r2SCAN, for the best-conducting or the mean polarisation run on tetragonal CsP2Pt2 (I4/mmm, no. 139) finished: energy of the lowest plasmon for the best-conducting or the mean polarisation = 1.96 eV
r2SCAN+rVV10, for the best-conducting or the mean polarisation run on rhombohedral ClSc (R-3m, no. 166) finished: energy of the lowest plasmon for the best-conducting or the mean polarisation = 0.52 eV
r2SCAN, for the best-conducting or the mean polarisation run on orthorhombic AuCaPd (Pnma, no. 62) finished: energy of the lowest plasmon for the best-conducting or the mean polarisation = 8.01 eV
r2SCAN+rVV10, for the best-conducting or the mean polarisation run on hexagonal NbPbS2 (P63/mmc, no. 194) finished: energy of the lowest plasmon for the best-conducting or the mean polarisation = 8.98 eV